Calculated properties

[r2SCAN meta-GGA] Pt3ZnAl2 (space group P4/mmm): EFG tensor eigenvalue V_zz for Zn = -1.96 ×10²¹ V/m², electric field gradient asymmetry η at the zinc nucleus = 0.00, magnitude of the Zn quadrupole coupling constant = 5.78 MHz, highest-frequency Zn NQR line = 1.73 MHz, EFG tensor eigenvalue V_zz for Al = -0.57 ×10²¹ V/m², electric field gradient asymmetry η at the aluminum nucleus = 0.00
[r2SCAN meta-GGA] CH3Cl3Te (space group P21/c): non-SOC r2SCAN band gap = 3.33 eV
[r2SCAN+rVV10] K2NaScBi2 (space group Ibam): effective mass of holes in the c direction = 0.54 m₀, a-axis hole effective mass = 1.1 m₀, b-axis hole mass m_h,b = 28 m₀
[r2SCAN meta-GGA] Ag2V3SbS6 (space group Amm2): Ag 4d electron count per atom (filled states) = 9.8, Ag 4d-band center vs. E_F (occupied states) = -4.03 eV, V 3d electron count per atom (filled states) = 3.9, V 3d-band center vs. E_F (occupied states) = -2.43 eV, Sb 5s electron count per atom (filled states) = 1.8, Sb 5s-band center vs. E_F (occupied states) = -8.52 eV
[r2SCAN meta-GGA] CaAu4Cd2 (space group I4/mmm): ε_1 at 633 nm = -15, imaginary part of the dielectric function at 633 nm = 24
[r2SCAN+U] RbNiFeF6 (space group P312): on-site magnetic moment m_Ni = -1.75 μ_B, on-site magnetic moment m_Fe = 4.09 μ_B, on-site magnetic moment m_F = 0.06 μ_B
[r2SCAN meta-GGA] CaCu2Ge2 (space group P4/nmm): partial DOS of Ca 3d states at E_F per eV and Ca atom = 0.26, partial DOS of Cu 3d states at E_F per eV and Cu atom = 0.14, partial DOS of Ge 4s states at E_F per eV and Ge atom = 0.055, partial DOS of Ge 4p states at E_F per eV and Ge atom = 0.46
[r2SCAN meta-GGA] AgGa2Al6 (space group C2/c): hyperbolic window width = 0.00 eV, average interband ε₂ between 800 and 2500 nm = 118